With r²SCAN+rVV10, we obtain for CuAlGeSe4 (space group I-4, no. 82) a computed E_g of 0.8 eV. In the lab, CuAlGeSe4 (tetragonal) shows a band gap of 2.25 eV.
With HSE06 hybrid DFT, we obtain for Cs3ScBr6 (space group C2/c, no. 15) a computed lowest direct bandgap of 4.65 eV.
Calculations on Er3Cu4Si4 (space group Immm) with r2SCAN meta-GGA yield a mean atomic volume of 16 Å3/atom.
With r2SCAN meta-GGA, we obtain for the (21-31) surface of Cr2N (space group P-31m) a surface energy σ of 1.9 J/m^2.
With r²SCAN+rVV10, we obtain for BaNiPoO6 (space group P312, no. 149) a mean atomic volume of 15 Å3/atom.
With r²SCAN+rVV10, we obtain for the (10-14) surface plane of La2SbP (space group R-3m, no. 166) a surface energy σ of 0.7 J/m^2.
Calculations on the (110) surface plane of KMgH2F (space group P4/mmm, no. 123) with r²SCAN+rVV10 yield a surface energy σ of 0.7 J/m^2.
With r2SCAN meta-GGA, we obtain for the (001) surface plane of Lu3Ta13Rh4 (space group P4/mmm, no. 123) a surface energy σ of 1.9 J/m^2.
Calculations on Y3ScO6 (space group Ia-3, no. 206) with r2SCAN meta-GGA yield a mean atomic volume of 14 Å3/atom.
Calculations on 10^18 cm⁻³ Si in AlGaN with 38% Al, grown at 1300 °C and Δμ(N) = −1 eV with HSE (32% exact exchange) defect energies with charge neutrality yield a log10 of the free electron concentration in cm⁻³ of 17.84, a log10 of the total cation vacancy concentration (free and bound) in cm⁻³ of 10.88 and a supersaturation μ − μ_sat of the donor species of -0.483 eV.
Calculations on GaP with 5×10¹⁶ cm⁻³ Mg at +0.28% strain with effective-mass theory with HSE06 parameters and dopant level, in ionisation statistics yield a freezeout temperature of 145 K.
With RPBE, we obtain for the (111) surface plane of Cu6GaAl (space group Fm-3m, no. 225) a ΔE_H (RPBE) of -0.08 eV, a CH3 adsorption energy (RPBE) of 1.07 eV and a DFT-RPBE adsorption energy of atomic hydrogen minus that of CH3 of -1.16 eV.
With the learned potential PET-MAD, at its own relaxed structure and not DFT's, we obtain for Zr4In3Sn2N3 (space group P-3m1, no. 164) a V_0 (MLIP-relaxed structure) of 18.58 Å3/atom, a MLIP formation energy (MLIP-relaxed structures) of -1.011 eV atom⁻¹ and a ML-potential decomposition energy (negative if stable, all structures relaxed with the same potential) of 79 meV per atom.
With r2SCAN meta-GGA, we obtain for InAs: the InAs(110) surface with 1 O and 2 S added, structure cac899 an E − E_start of -0.10 eV.
Calculations on 3R-Lu2CCl2 with optB86b-vdW yield a sliding barrier ΔE_slide of 1.05 meV Å⁻².
Calculations on π-yttrium borate with r2SCAN meta-GGA yield an energy gain upon hole self-trapping of 0.71 eV and a self-trapped hole level depth of 2.12 eV.
Calculations on CsNi2Sb2 (space group I4/mmm, no. 139) with r2SCAN meta-GGA yield a heat of formation of -0.3 eV atom⁻¹.
With r²SCAN+rVV10, we obtain for Th2Al2C3 (space group Pnnm, no. 58) a net spin moment of 0.0 μ_B/atom.
Calculations on Pt5AuSn2 (space group I4mm) with r2SCAN meta-GGA yield a mean atomic volume of 17 Å3/atom.
Calculations on the (100) surface plane of potassium fluoride (space group Fm-3m, no. 225) with r²SCAN+rVV10 yield an IP of 6.4 eV. As measured, KF (Fm-3m) has an ionisation energy of 10.44 eV (photoelectric threshold).
Calculations on r-TiAl2 with r2SCAN meta-GGA yield a heat of formation of -0.5 eV atom⁻¹.
Calculations on Ba2P2S6 (space group P21/c) with r²SCAN+rVV10 yield a net spin moment of 0.0 μ_B/atom.
Calculations on Ac2Th5Ni12 (space group P6/mmm, no. 191) with r²SCAN+rVV10 yield a heat of formation of -0.3 eV atom⁻¹.
With PBEsol, we obtain for Si: the Si(001) surface with 1 Ge and 2 Si added, structure 079a50 an E − E_start of -0.92 eV.
With r2SCAN meta-GGA, we obtain for U2RhC2 (space group I4/mmm) a net spin moment of 0.5 μ_B/atom.
Calculations on PrNiBC (space group P4/nmm, no. 129) with r2SCAN meta-GGA yield a mean atomic volume of 13 Å3/atom.
With HSE06 hybrid DFT, we obtain for SrAgSF (space group Ibca, no. 73) a computed lowest direct bandgap of 3.39 eV.
Calculations on BiCoO3 (space group P21/m) with r²SCAN+U yield a net spin moment of 0.0 μ_B/atom.
Calculations on CsLaBe4N4 (space group P4/mcc, no. 124) with r²SCAN+rVV10 yield a crystal density of 4.67 g cm⁻³, a formation energy ΔE_cp relative to the most competing phases of 195 meV per atom and an E_coh of 4.97 eV atom⁻¹.
With PBEsol, we obtain for ZrO2: monoclinic ZrO2 with 1 Nb added, and 2 O and 1 Zr removed, in charge state +2, structure 6c306d an E − E_start of -0.48 eV.
Calculations on the (001) surface plane of InTiSBr5 (space group P21, no. 4) with the study of adsorption in HSE06 (starting from r²SCAN+rVV10's structures) yield an E_ad of H using HSE06 of -0.62 eV.
Calculations on RaRhGe (space group Pnma, no. 62) with r2SCAN meta-GGA yield a heat of formation of -0.6 eV atom⁻¹.